Calculated properties

We ran DFT-r2SCAN on an O atom (bonded to 3 Zn; to 1 In and 3 Zn without the defect; 2.10 Å from the defect) at interstitial H (charge +1; as a hydroxyl; nearest metals Zn at 2.4 Å, In at 2.7 Å, In at 2.9 Å, Zn at 2.9 Å and In at 2.9 Å) in amorphous InGaZnO4 (remark: not checked against measurements; a learned potential made the glass; includes a lasting rearrangement of the glass; without the cell's charged background, about 0.2 eV higher per unit of positive charge; with the core hole its sign may differ) and found that its initial-state O 1s binding energy relative to the average for oxygen in the defect-free film is -0.18 eV and its initial-state O 1s core-level binding energy shift relative to the same atom in the defect-free structure is -0.46 eV.
When the reaction N-H* + GeCl4 → N-GeCl3* + HCl on amorphous Si₃N₄ with 4.3 NH₂ and 4.3 NH per 100 Å² of surface (1.16 nm² cell) is calculated with HSE06-D3(BJ)//r2SCAN+rVV10 (remark: r2SCAN+rVV10 missed its lab check on barriers; its edge-sharing tetrahedra may be unusually reactive; one patch of a glass that a learned potential made; the slab has a lower form), the apparent activation energy relative to the separated reactants is -0.55 eV.
We ran HISS on an Au dopant on a Si site (AuSi) in alpha-quartz SiO₂ (net spin 1 μB at charge 0 and 0 μB at charge -1) (remark: from an extrapolated curve; such barriers missed their lab check, and real ones can be far lower) and found that its classical barrier for hole capture at charge state -1 (configuration-coordinate diagram) is 0.66 eV.
We ran PBE0-D3(BJ) on the gas-phase reaction GaMe2(iPr) → GaHMe2 + propene (remark: not checked against measurements) and found that its reaction enthalpy at 298 K is 103.1 kJ/mol and its ΔS(298 K, 1 bar) for the reaction is 152 J/(mol K).